Simulation summary

Calculations on the (10-1) surface of Y2RhZn (P21/m) with r2SCAN yield an E_surf of 1.07 J m-2.